GeI5La4 in C2/m; r2SCAN+rVV10; volume per atom: 38.3 Å³ per atom
9R-BaMnO3; r2SCAN+U; bulk modulus K: 118 GPa